- a-Ta-Bi-O (cation ratio Ta:Bi = 80:20): r²SCAN with HSE06's shift (remark: a learned potential made the glass) computed Eg (Tauc) 4.27 eV, refractive index at 633 nm 2.171
- amorphous Ge38Sb32Te18Se12: r²SCAN with HSE06's shift (remark: a learned potential made the glass) refractive index at 1550 nm 5.131
- amorphous Ti62Bi17Te21 oxide: r²SCAN with HSE06's shift (remark: a learned potential made the glass) computed Eg (Tauc) 3.59 eV, refractive index at 633 nm 2.338
- a-Ga-Ge-W-In-O (cation ratio Ga:Ge:W:In = 42:30:20:8): r2SCAN (remark: a learned potential made the glass) static relative permittivity 8.53
- amorphous Sb15Te49Se36: r²SCAN with HSE06's shift (remark: a learned potential made the glass) refractive index at 1550 nm 4.438
- a-SiB₂.₀₅₉C₁.₇₆₅N₁.₀₅₉ (mass density 3.053 g cm⁻³): r²SCAN with HSE06's shift (remark: a learned potential made the glass; this method failed a lab check: refractive index) refractive index at 633 nm 2.833
- a-S-Ge-Sb (30 at.% Ge and 21 at.% Sb, balance S): r2SCAN (remark: a learned potential made the glass) static relative permittivity 17.4
- a-Se-Te-Si-Sb (27 at.% Te, 22 at.% Si and 12 at.% Sb, balance Se): r²SCAN with HSE06's shift (remark: a learned potential made the glass) refractive index at 1550 nm 2.852
- a-Hf₂₆Si₁₀.₉Al₁.₉O₃₀.₆N₃₀.₆: r²SCAN+rVV10 (remark: a learned potential made the glass) mass density (ρ) 7.843 g/cm3, elastic modulus 160 GPa, mean number of nearest neighbours around a cation 5.27, average bond length d_avg 2.034 Å, E_form -2.45 eV/atom
- a-Al₂₁.₆Si₁₂Y₆.₄O₄₈N₁₂: r²SCAN with HSE06's shift (remark: a learned potential made the glass) computed Eg (Tauc) 4.97 eV, refractive index at 633 nm 1.771
- a-Si₂₃B₁₈.₁O₃₀.₆N₂₈.₃: r²SCAN with HSE06's shift (remark: a learned potential made the glass) computed Eg (Tauc) 5.18 eV, refractive index at 633 nm 1.747
- amorphous Si50Al36Ca14 oxide: r²SCAN+rVV10 (remark: a learned potential made the glass) mass density (ρ) 2.659 g/cm3, elastic modulus 81.9 GPa, mean number of nearest neighbours around a cation 4.43, average bond length d_avg 1.845 Å, E_form -3.11 eV/atom
- a-Ga-Si-W-Zn-O (cation ratio Ga:Si:W:Zn = 35:30:20:15): r²SCAN with HSE06's shift (remark: a learned potential made the glass) computed Eg (Tauc) 4.43 eV, refractive index at 633 nm 1.728
- a-Si-K-Na-O (cation ratio Si:K:Na = 50:28:22): r²SCAN with HSE06's shift (remark: a learned potential made the glass) computed Eg (Tauc) 5.28 eV, refractive index at 633 nm 1.494
- a-Te-In-Se (18 at.% In and 13 at.% Se, balance Te): r²SCAN with HSE06's shift (remark: a learned potential made the glass) refractive index at 1550 nm 4.396
- a-C-B (35 at.% B, balance C, mass density 2.583 g cm⁻³): r²SCAN+rVV10 (remark: a learned potential made the glass) elastic modulus 382 GPa, ⟨CN⟩ 3.72, average bond length d_avg 1.578 Å, E_form 0.463 eV/atom, pressure P 3.2 GPa
- a-Ti-Pb-O (cation ratio Ti:Pb = 64:36): r²SCAN with HSE06's shift (remark: a learned potential made the glass) computed Eg (Tauc) 3.53 eV, refractive index at 633 nm 2.402
- amorphous Cu55Au20La20P5: r2SCAN (remark: a learned potential made the glass) mass density (ρ) 9.355 g/cm3, ⟨CN⟩ 11.1, average bond length d_avg 2.878 Å, E_form -0.344 eV/atom
- amorphous Sb20Ge17S47Te16: r²SCAN with HSE06's shift (remark: a learned potential made the glass) refractive index at 1550 nm 2.778
- a-Si₃₂.₅B₉.₂O₁₇.₅N₄₀.₈: r²SCAN with HSE06's shift (remark: a learned potential made the glass) computed Eg (Tauc) 4.65 eV, refractive index at 633 nm 1.882
- amorphous Si59Al35Y6 oxynitride with 30% N: r2SCAN (remark: a learned potential made the glass) static relative permittivity 7.55
- amorphous Zn67W20In7Sn6 oxide: r²SCAN+rVV10 (remark: a learned potential made the glass) mass density (ρ) 5.994 g/cm3, elastic modulus 74.4 GPa, mean number of nearest neighbours around a cation 4.58, average bond length d_avg 1.971 Å, E_form -1.81 eV/atom
- a-Te-Se-Si (46 at.% Se and 5 at.% Si, balance Te): r²SCAN+rVV10 (remark: a learned potential made the glass) mass density (ρ) 4.967 g/cm3, elastic modulus 14.7 GPa, ⟨CN⟩ 2.22, average bond length d_avg 2.578 Å, E_form 0.0285 eV/atom
- a-S-Te-Ge-Sb (29 at.% Te, 20 at.% Ge and 5 at.% Sb, balance S): r²SCAN+rVV10 (remark: a learned potential made the glass) mass density (ρ) 3.938 g/cm3, elastic modulus 17.2 GPa, ⟨CN⟩ 2.49, average bond length d_avg 2.412 Å, E_form -0.146 eV/atom